First-principles data

With r²SCAN+rVV10, we obtain for a free-standing (111) slab of nonpolar orthorhombic (Pbcn) ZrO2 with 5 cation layers (indexed with a = 5.0 Å, b = 5.6 Å, c = 5.2 Å, coverage of 4 H2O per 48 Å² on each surface) (remark: this method missed its lab check; the Pbcn crystal isn't quite a minimum; the bare film is only metastable) a binding energy per adsorbed H2O relative to the pristine film (negative for favorable binding) of -1.380 eV. Calculations on a polar o-phase (Pca21) Hf0.5Zr0.5O2 (001) film with 6 layers of metal ions and vacuum on both sides (1×2 slab, polar along c, layer-by-layer Hf/Zr ordering, each 53 Å² cell carrying 1 added OH⁻ on its positive face and as many H⁺ on its negative face) with r²SCAN+rVV10 (remark: not checked against measurements; includes the effect of the field from its faces' net charge; rough, as the bare film leaves this phase) yield a H2O uptake energy of the bare film, normalised to the number of charge pairs placed on its faces (negative if favourable) of -0.119 eV. With one-shot HSE06 on r²SCAN+rVV10 orbitals and geometries, we obtain for a freestanding (111)-oriented film of R3-phase HfO2 (5 cation layers thick) (a × b × c = 5.1 × 5.1 × 5.1 Å for indexing, each face covered with 1 HF per 44 Å² surface cell, faces identified by the polarization of the as-cut slab) (remark: not checked against measurements; the film left that phase as it relaxed, and what it became depends on the search; rough, as the bare film leaves this phase) a binding energy per adsorbed HF relative to the pristine film (negative for favorable binding) of -1.976 eV.